First-principles data

The reaction Hf* + 4 F* + 4 Sn(acac)2(g) → Hf(acac)4(g) + 4 SnF(acac)(g) at the added Hf atom (originally bonded to 6 F) on HfF4(100) with a single HfF4 unit added (lateral cell area of 1.52 nm²) was studied in ωB97M-V//r2SCAN+rVV10 (remark: r2SCAN+rVV10 missed its lab check on which materials etch), where its overall reaction energy per atom removed equals 1.13 eV.
a free pair of neutral sodium and rhenium atoms (lowest-energy state found, separate α and β spatial orbitals) was studied in scalar-relativistic Hartree-Fock (remark: unlike r2SCAN's), where its net number of unpaired spins (2.6 Å apart) equals 6.
Within r2SCAN meta-GGA, Mo-site Ti in the (112)[1-10] symmetric tilt GB of MoSi2 (C11b) (solute concentration per unit boundary area: 4.89 nm⁻²) is found to have a shortest Ti-Si distance of 2.59 Å, a Bader charge of the Ti solute of 1.32 e and an expansion normal to the boundary, relative to the clean one of 0.13 Å.
Within r2SCAN meta-GGA, an O atom (bonded to 1 Ga and 3 Zn; 3.10 Å from the defect) at an O vacancy holding two H (charge 0; as two H on metals; the missing O was bonded to 1 Ga and 3 Zn; nearest metals Zn at 2.0 Å, Zn at 2.1 Å, Ga at 2.6 Å, Zn at 2.8 Å and Zn at 3.3 Å) in amorphous oxide with a metal composition of In:Ga:Zn = 1:3:6 (remark: not checked against measurements; a learned potential made the glass; with the core hole its sign may differ) is found to have an initial-state O 1s binding-energy shift (relative to its element's mean in the defect-free film) of 0.16 eV and an initial-state O 1s binding-energy shift (relative to the same atom without the defect) of 0.08 eV.
Interstitial N (N_i) in 2H-AlN (charge +2, spin 1/2, about C1 symmetry, nucleus: N with 1 N at 1.19 Å and 2 Al at 1.95 to 1.99 Å, part of the defect, 1.19 Å from the atom with the most spin) was studied in HSE06 hybrid DFT, where its isotropic ¹⁴N hyperfine coupling a equals 0.87 MHz, its axial ¹⁴N hyperfine coupling b (A∥ = a + 2b) equals 17.4 MHz, its quadrupole coupling eQVzz/h of ¹⁴N equals 5.23 MHz, its field-gradient asymmetry η equals 0.23, its net spin on the atom (in its Voronoi cell) equals 0.264 electrons and its net s spin on the atom (in its PAW sphere) equals 0.003 electrons.
Within RPBE//r2SCAN+rVV10, the reaction H* + H* → H2(g) (recombinative desorption) at two neighbouring top atoms (Ga-H and Ga-H) on H-covered GaN(0001), strained by −3.0% in its plane (H on three top atoms in four, 0.99 nm² cell) (remark: not checked against measurements) is found to have a reaction energy (to the separated products) of 1.98 eV, a reaction energy (to the adsorbed products, before desorption) of 2.05 eV and a desorption energy of the gaseous product of -0.07 eV.
Within r2SCAN on HSE06 geometries, Cu at the In position (Cu_In) in c-In2O3 (charge -1, spin 1/2, on the In site with 6 O at a mean 2.19 Å, about C2 symmetry, nucleus: Cu with 4 O at 1.99 to 2.17 Å, part of the defect and with the most spin) (remark: transition-metal guests' couplings missed their lab check; much of the isotropic part may be the PAW potential's error; the orbital term is left out, and may be large) is found to have an isotropic ⁶³Cu hyperfine coupling a of -299 MHz.
Within r2SCAN-D4//ωB97X-D3(BJ), dissociative electron capture by gaseous CF3CF=CHF to yield CF3CFCF and H⁻ (parent molecule: (Z)-1,2,3,3,3-pentafluoropropene) (remark: not checked against measurements) is found to have a thermochemical threshold energy at 0 K of 4.04 eV.
Within HSE06 on r2SCAN geometries, an H atom (neighbours Zn at 2.21 Å (which has 4 O); nearest O at 2.52 and 2.57 Å; H at 0.767 Å) at an O vacancy holding two H (charge +1; as H2; the missing O was bonded to 1 In, 1 Ga and 1 Zn; nearest metals In at 2.1 Å, Zn at 2.4 Å, Zn at 2.9 Å, Ga at 3.0 Å and Ga at 3.2 Å) in a-InGaZnO4 (cooling rate 3 K/ps) (remark: not checked against measurements; a learned potential made the glass; it may ionize in a larger cell; this form is never the stable one in HSE06) is found to have an isotropic ¹H hyperfine coupling of 114 MHz, a principal ¹H hyperfine value (smallest in size) of 112 MHz, a principal ¹H hyperfine value (middle in size) of 112 MHz and a principal ¹H hyperfine value (largest in size) of 117 MHz.
butanal adsorbed on hydroxylated monoclinic ZrO2(-111), with 4.5 bridging OH per nm² (non-dissociative adsorption, θ = 0.75 nm⁻²) was studied in ωB97M-V//r2SCAN+rVV10 (remark: not checked against measurements; a bond of the surface opens), where its adsorption energy (negative if bound) equals -1.40 eV.
Within rev-vdW-DF2 on r2SCAN+rVV10 geometries, a single Cs atom adsorbed on unsupported monolayer h-BN with an O-substituted B vacancy (3 rim sites occupied by O) (remark: not checked against measurements) is found to have a barrier to pass through the sheet from where it lands of 7.13 eV.
the 4-cation-layer unsupported (101) slab of anatase TiO2 (space group I41/amd) (relaxed in-plane lattice parameters, as-cut surface areas, clean surfaces) was studied in one-shot HSE06 on r2SCAN+rVV10 orbitals and geometries (remark: not checked against measurements; one-shot gaps come out too wide in this compound; the k-mesh can miss a band edge), where its electron affinity (from the bulk band edge, mean of both faces) equals 4.33 eV.
monoclinic (P21/c) ZrO2 with Y on 12.5% of the cation sites, Ti on 6.25% of the cation sites and compensating vacancies on 3.12% of the O sites (stress-free, one quasi-random Zr26Y4Ti2O62 cell) was studied in r2SCAN+rVV10, where its effective coordination number of O equals 3.3 and its mean bond length of O equals 2.131 Å.
Within r2SCAN meta-GGA, polar orthorhombic (Pca2_1) Hf0.5Zr0.5O2, Gd on 3.12% of cation sites, Ga on 3.12% of cation sites, compensating O vacancies on 1.56% of O sites (stress-free, one Hf15Zr15GdGaO63 SQS, monodomain, 1 = long axis, 3 = polarization direction with fluorite as the nonpolar reference) (remark: not checked against measurements) is found to have an elastic constant C44 of 78 GPa, an elastic constant C55 of 72 GPa and an elastic constant C66 of 112 GPa.
A Ti atom (bonded to 6 N at 2.09 to 2.14 Å; 4.2 Å into the electrode from the electrode's outer plane) in a stack of monoclinic HfO2(010) sandwiched between TiN(001) electrodes was studied in PBEsol ΔSCF on r2SCAN geometries (remark: atoms' shifts narrowly missed their lab check; one small model of the interface; the stack has a lower, rebuilt form), where its core-level Ti 2p3/2 binding energy (from the Fermi level, calibrated to one measured line) equals 455.52 eV, its core-level Ti 2p binding-energy shift (relative to the mean line inside the electrode) equals 0.00 eV, its initial-state part of the Ti 2p shift (relative to the mean line inside the electrode) equals 0.00 eV and its final-state (screening) part of the Ti 2p shift (relative to the mean line inside the electrode) equals 0.00 eV.
the gas-phase dissociative electron attachment e⁻ + nPrSH → CH3CH2CH2S + H⁻ (parent molecule: 1-propanethiol) was studied in PBE0-D3(BJ)//ωB97X-D3(BJ) (remark: not checked against measurements), where its thermochemical threshold energy at 0 K equals 2.96 eV.